## otherwise Cl-covered Si(001)-2×1, reaction SiH2Cl2(g) → SiH2Cl* + Cl* (dissociative adsorption) at the two atoms of one dimer (bare Si and bare Si), 2.36 nm² cell
r2SCAN+rVV10 results
Si-Si bond length of the newly formed bond in the product: 2.37 Å
Cl-Si internuclear distance across the new bond in the optimized product structure: 2.06 Å